DFT results

TlLi3F6 (space group Pna21) | r2SCAN+rVV10 | volume per atom 11 A^3/atom
Zr4TeS11 (space group Pm), carriers: holes | HSE06 with spin-orbit coupling where it matters, at 300 K | density of states effective mass of holes calculated with the HSE06 hybrid functional 1.48 m0